DFT results

Q: What does DFT-HSE06 give for PbGe4Si in P3m1?
A: The density of states within about 0.2 eV of the Fermi level is 0.051 states/eV per atom.

Task: estimate the DFT-r2SCAN result for antiperovskite Mg3NBi.
Answer: hole mass (harmonic mean over directions) 0.161 m_e

Task: estimate the DFT-r2SCAN result for Ru3CoMo4W2 in Amm2.
Answer: net moment 0.28 μB/atom

Q: What does DFT-PBEsol give for ordered Cs1.5Rb0.5Se in P-4m2?
A: The mean electron mass is 0.32 m_e.

Task: estimate the DFT-r2SCAN result for ZnInGaTe3S in P1 (remark: doubtful).
Answer: hole mass (harmonic mean over directions) 0.315 m_e

Q: What does DFT-PBEsol give for RuLiF6 in P312 (biaxially strained by -1.2% in the (0001) plane)?
A: The net moment is 0.38 μB/atom.

Q: What does DFT-r2SCAN give for Al3Ga4P7 in R3m?
A: The density is 3.355 g/cm³, the mean distance to the nearest neighbour is 2.364 Å, the lattice constant a is 3.864 Å, the lattice constant c is 66.23 Å and the mean distance from the P site to its 4 nearest neighbours is 2.366 Å.

Q: What does DFT-PBEsol give for Sn2Ir2Cd in P-3m1 (remark: without LO-TO splitting)?
A: The top optical phonon is 193 cm-1.